Computed values

Q: What does r2SCAN meta-GGA give for Mg2Pd4SnSb (space group R-3m)?
A: The T_vis of a 10 nm film is 51 %, the width of the photon-energy range with hyperbolic dispersion is 0.00 eV and the average imaginary part of the interband relative permittivity (800–2500 nm) is 15.

Task: estimate the r2SCAN meta-GGA result for CaNi2SiP (space group I4mm).
Answer: T_vis of a 10 nm film 48 %, width of the photon-energy range with hyperbolic dispersion 0.00 eV and average imaginary part of the interband relative permittivity (800–2500 nm) 26